Crystal, Space group, Theory, Result
monoclinic cesium lithium sulfate, -, DFT (r2SCAN), mean Bader effective charge QB of Cs 0.91 e; mean Bader effective charge QB of Li 0.91 e; mean Bader effective charge QB of S 4.09 e; mean Bader effective charge QB of O -1.48 e
Zn2MgSc3, #123, DFT (r2SCAN), mean Bader effective charge QB of Sc 1.30 e; mean Bader effective charge QB of Mg -0.31 e; mean Bader effective charge QB of Zn -1.79 e
CaZn5Ga2, Immm, DFT (r2SCAN), mean Bader effective charge QB of Ca 1.40 e; mean Bader effective charge QB of Zn -0.10 e; mean Bader effective charge QB of Ga -0.44 e
Ga3Pb5F19, #108, DFT (r2SCAN), mean Bader effective charge QB of Pb 1.65 e; mean Bader effective charge QB of Ga 2.19 e; mean Bader effective charge QB of F -0.78 e
C12H13NO3, P21, r²SCAN+rVV10, mean Bader effective charge QB of C 0.34 e; mean Bader effective charge QB of H 0.06 e; mean Bader effective charge QB of O -1.19 e; mean Bader effective charge QB of N -1.27 e
Ir2La2Ca3, #12, DFT (r2SCAN), mean Bader effective charge QB of Ca 1.05 e; mean Bader effective charge QB of La 0.89 e; mean Bader effective charge QB of Ir -2.47 e
Au2NiLa6N, #14, DFT (r2SCAN), mean Bader effective charge QB of La 1.21 e; mean Bader effective charge QB of Ni -1.44 e; mean Bader effective charge QB of Au -1.98 e; mean Bader effective charge QB of N -1.83 e
Pd2LaO4, #88, DFT (r2SCAN), mean Bader effective charge QB of La 2.20 e; mean Bader effective charge QB of Pd 1.02 e; mean Bader effective charge QB of O -1.06 e
AgNi3(HPO4)2(PO4), C2/c, r²SCAN+U, mean Bader effective charge QB of Ag 0.72 e; mean Bader effective charge QB of Ni 1.43 e; mean Bader effective charge QB of H 0.67 e; mean Bader effective charge QB of P 3.88 e; mean Bader effective charge QB of O -1.50 e
In6WO12, R-3, DFT (r2SCAN), mean Bader effective charge QB of In 2.00 e; mean Bader effective charge QB of W 3.18 e; mean Bader effective charge QB of O -1.26 e
Rb2SrYbAs2, P-4m2, r²SCAN+rVV10, mean Bader effective charge QB of Rb 0.72 e; mean Bader effective charge QB of Sr 1.32 e; mean Bader effective charge QB of Yb 1.29 e; mean Bader effective charge QB of As -2.02 e
MnTl2Br4, #11, r²SCAN+U+rVV10, mean Bader effective charge QB of Tl 0.71 e; mean Bader effective charge QB of Mn 1.28 e; mean Bader effective charge QB of Br -0.67 e
SrCe(AsO4)2, I-4, DFT (r2SCAN), mean Bader effective charge QB of Sr 1.67 e; mean Bader effective charge QB of Ce 2.53 e; mean Bader effective charge QB of As 2.85 e; mean Bader effective charge QB of O -1.24 e
BiSe2, C2/m, r²SCAN+rVV10, mean Bader effective charge QB of Bi 1.10 e; mean Bader effective charge QB of Se -0.55 e
FeCo7Ca12O24, #3, r²SCAN+U, mean Bader effective charge QB of Ca 1.58 e; mean Bader effective charge QB of Co 1.49 e; mean Bader effective charge QB of Fe 1.80 e; mean Bader effective charge QB of O -1.30 e
PuYRa2O6, #225, r²SCAN+U, mean Bader effective charge QB of Ra 1.61 e; mean Bader effective charge QB of Y 2.21 e; mean Bader effective charge QB of Pu 2.56 e; mean Bader effective charge QB of O -1.33 e